Cu3Au [Pm-3m], 1/2[1-10](111) slip, slip between atomic layers 2.12 Å apart, 2% in-plane biaxial tension / PBEsol on r²SCAN geometries (remark: not checked against measurements) / unstable stacking fault energy (also relaxed sideways) 332 mJ/m²
amorphous mixed oxide of indium, gallium and zinc in the atomic proportions 10:1:1, In atom (neighbours O at 2.05, 2.15, 2.16 and 2.18 Å; H at 1.84 Å; nearest metal In at 3.21 Å; 1.84 Å from the defect) at interstitial H (charge -1; as H on metal; nearest metals In at 1.8 Å, In at 1.9 Å, Ga at 3.1 Å, Ga at 3.3 Å and In at 3.3 Å) / LAK on r²SCAN geometries (remark: such values missed their lab check, which had only other elements; a learned potential made the glass; usually not the lowest form at this charge; includes a lasting rearrangement of the glass) / quadrupole coupling C_Q of ¹¹⁵In 207 MHz / field-gradient asymmetry η 0.80
perovskite SrTiO3:Mg,Ta (1 Mg_Ti + 2 Ta_Ti per 8 f.u.), lowest-energy configuration found, zero stress, space group P1, pseudocubic axes with a ≤ b ≤ c / PBEsol (remark: the same calculation in r2SCAN+rVV10 missed its lab check; the cell is polar, so this may be a frozen ferroelectric's response; its symmetry isn't settled; omits the quantum motion that keeps real SrTiO3 non-polar) / soft-mode frequency along a 72 cm-1 / soft-mode frequency along b 72 cm-1 / soft-mode frequency along c 126 cm-1 / soft-mode share of the ionic permittivity along a 0.48 / soft-mode share of the ionic permittivity along b 0.37 / soft-mode share of the ionic permittivity along c 0.22
a-HfO2 (6.7 OH/nm²), inhibitor layer of benzotriazole (bound by benzotriazole + OH* → C6H4N3* + H2O), A = 1.19 nm² per cell / HSE06-D3(BJ)//r²SCAN+rVV10 (remark: r2SCAN+rVV10 missed its lab check on layers' densities and losses; one patch of a glass that a learned potential made) / reaction energy per added molecule (from 0 to 0.8 per nm²) -0.64 eV / reaction energy per added molecule (from 0.8 to 1.7 per nm²) -0.44 eV / reaction energy per added molecule (from 1.7 to 2.5 per nm²) -0.87 eV / reaction energy per added molecule (from 2.5 to 3.3 per nm²) -0.43 eV / reaction energy per added molecule (from 3.3 to 4.2 per nm²) -0.19 eV / reaction energy per added molecule (from 4.2 to 5 per nm²) 0.93 eV
gaseous Ta(NtBu)H, name: (tert-butylimido)hydridotantalum / CCSD(T)//ωB97X-D3(BJ) (remark: not checked against measurements; spin-contaminated; lacks the spin-orbit correction) / anion vertical detachment energy 1.18 eV
atomic O adsorbed on a free monolayer of h-BN, coverage 0.74 per nm² / r²SCAN+rVV10 / deformation energy of the surface 1.04 eV / interaction energy of the deformed adsorbate and surface -2.65 eV / nonlocal dispersion term of the adsorption energy -0.07 eV / zero-point energy change on adsorption 0.10 eV / highest harmonic wavenumber of the adsorbate 1167 cm-1
RuAl [Pm-3m], in shear on (123) along [-1-11], other stresses relaxed / RPBE / true shear stress (at 1.4% shear strain) 1.24 GPa / true shear stress (at 3.5% shear strain) 3.06 GPa / true shear stress (at 7% shear strain) 5.99 GPa / true shear stress (at 10.5% shear strain) 8.72 GPa / true shear stress (at 14% shear strain) 11.1 GPa / true shear stress (at 17.5% shear strain) 13.1 GPa
adsorbate-free Si0.5Ge0.5(001)-(2×1) with its in-plane lattice constrained to that of Si (−2.0%), reaction Si2H6(g) → Si2H5* + H* (dissociative adsorption) at the two atoms of one dimer (bare Si and bare Si), A = 2.36 nm² per surface cell / transition-state theory on HSE06-D3(BJ)//r²SCAN+rVV10 (remark: r2SCAN+rVV10 missed its lab check on barriers; one random arrangement of the alloy) / log10 of the rate of crossing the barrier in s⁻¹ (from the gas at 1 Torr, per free site, 600 °C) 4.1 / log10 of the rate of crossing the barrier in s⁻¹ (from the gas at 1 Torr, per free site, 800 °C) 3.6 / log10 of the rate of crossing the barrier in s⁻¹ (from the gas at 1 Torr, per free site, 1000 °C) 3.2 / log10 of the rate constant of crossing the barrier in s⁻¹ (from the adsorbed state, 400 °C) 10.4 / log10 of the rate constant of crossing the barrier in s⁻¹ (from the adsorbed state, 600 °C) 10.7 / log10 of the rate constant of crossing the barrier in s⁻¹ (from the adsorbed state, 800 °C) 10.9
Zr7P4 [C2/m] / r²SCAN+rVV10//rev-vdW-DF2 (remark: not checked against measurements) / formation energy (from solid Zr and black phosphorus) -1.3 eV per atom
a free-standing (10-10) film of 4 cation layers cut from wurtzite (P63mc) GaN, bare / HSE06 on r²SCAN+rVV10 geometries (remark: this method missed its lab check; the k-mesh can miss a band edge) / ionisation energy (from the bulk band edge, mean of both faces) 6.47 eV
amorphous mixed oxide of indium, gallium and zinc in the atomic proportions 4:2:3, O atom (bonded to 3 In and 1 Zn; 3.63 Å from the defect) at an O vacancy holding one H (charge -1; as H on metal; the missing O was bonded to 1 In, 1 Ga and 2 Zn; nearest metals In at 1.4 Å, In at 2.1 Å, In at 2.1 Å, Zn at 3.0 Å and Ga at 3.4 Å) / LAK on r²SCAN geometries (remark: such values missed their lab check; a learned potential made the glass; metals trap two of the electrons, and in HSE06 such forms are almost never as stable as charge +1) / quadrupole coupling C_Q of ¹⁷O -2.19 MHz
amorphous SiO2 with 4.1 OH per nm², reaction O-[C3H9Si]* + MoCp2H2 → O-MoH(C5H5)2* + [C3H9Si]H (MoCp2H2 = bis(cyclopentadienyl)dihydridomolybdenum) at a full inhibitor layer of (dimethylamino)trimethylsilane (bound by SiMe3(NMe2) + H* → SiC3H9* + C2H7N; 2.8 per nm²), less one molecule per cell,, 1.45 nm² cell, gas at 10 Pa / transition-state theory on rev-vdW-DF2//r²SCAN+rVV10 (remark: not checked against measurements; from a constrained structure, not a true saddle; one patch of a glass that a learned potential made; the slab has a lower form; with estimated vibrations) / log10 of the net rate per site in s⁻¹, ignoring competing reactions (150 °C) -31.5 / log10 of the net rate per site in s⁻¹, ignoring competing reactions (250 °C) -25.6 / log10 of the net rate per site in s⁻¹, ignoring competing reactions (350 °C) -21.5